The ligand transfer F* + NbCl5 → Cl* + NbFCl4, which hands Cl to a top Hf atom (originally bonded to 5 F and 3 O) on fluorinated monoclinic HfO2(-111), with 18.3 F per nm² (1.31 nm² cell) was studied in ωB97M-V//r2SCAN+rVV10 (remark: not checked against measurements; the starting site has a lower form; the surface is metastable, as it has a lower form), where its energy of the deepest minimum found relative to the separated reactants equals -1.30 eV.
Within r2SCAN+rVV10, the ligand transfer F* + SiHCl(CH3)2 → Cl* + SiHF(CH3)2, which hands Cl to a top Cd atom (originally bonded to 7 F) on CdF₂(111) surface (surface area of 1.50 nm² per cell) (remark: not checked against measurements) is found to have an energy of the deepest minimum found relative to the separated reactants of -1.74 eV and a ΔE_r from the lowest-energy bound state found to the separated products of 0.59 eV.
The ligand transfer F* + AlCl2(CH3) → Cl* + AlFCl(CH3), which hands Cl to a top Al atom (originally bonded to 4 F and 2 O) on AlOF in the amorphous phase (surface area of 1.39 nm² per cell) was studied in r2SCAN+rVV10 (remark: not checked against measurements; one site of one small amorphous model; the starting site has a lower form), where its energy of the deepest minimum found relative to the separated reactants equals -2.12 eV and its ΔE_r from the lowest-energy bound state found to the separated products equals 2.21 eV.
The ligand transfer F* + Hacac → acac* + HF, which hands acac to a top In atom (originally bonded to 3 O and 3 F) on fluorinated bixbyite In₂O₃(111) with 3.4 F/nm² (surface area of 1.78 nm² per cell) was studied in HSE06-D3(BJ)//r2SCAN+rVV10 (remark: not checked against measurements), where its energy of the deepest minimum found relative to the separated reactants equals -1.48 eV.
The ligand transfer F* + SnCl4 → Cl* + SnFCl3, which hands Cl to a top Zr atom (originally bonded to 5 F and 3 O) on fluorinated m-ZrO₂(1̄11), F areal density 18.0 × 10¹⁴ cm⁻² (surface area of 1.33 nm² per cell) was studied in RPBE//r2SCAN+rVV10 (remark: not checked against measurements; the starting site has a lower form; the surface is metastable, as it has a lower form), where its energy of the deepest minimum found relative to the separated reactants equals 1.12 eV.
Within r2SCAN+rVV10, the ligand transfer F* + Ga(CH3)3 → CH3* + GaF(CH3)2, which hands CH3 to a top Ga atom (originally bonded to 5 F) on GaF₃(011̄2) (5-fold-coordinated site) (surface area of 2.01 nm² per cell) (remark: not checked against measurements) is found to have an energy of the deepest minimum found relative to the separated reactants of -2.64 eV and a ΔE_r from the lowest-energy bound state found to the separated products of 2.85 eV.
The ligand transfer F* + Ga(CH3)3 → CH3* + GaF(CH3)2, which hands CH3 to a top In atom (originally bonded to 6 F) on InF₃(011̄2) surface (surface area of 1.17 nm² per cell) was studied in RPBE//r2SCAN+rVV10 (remark: not checked against measurements), where its energy of the deepest minimum found relative to the separated reactants equals -1.14 eV and its ΔE_r from the lowest-energy bound state found to the separated products equals 1.20 eV.
The ligand transfer F* + SiCl2(CH3)2 → Cl* + SiFCl(CH3)2, which hands Cl to a top Pb atom (originally bonded to 7 F) on β-PbF₂ (111) surface (surface area of 1.35 nm² per cell) was studied in RPBE//r2SCAN+rVV10 (remark: not checked against measurements), where its energy of the deepest minimum found relative to the separated reactants equals 0.37 eV.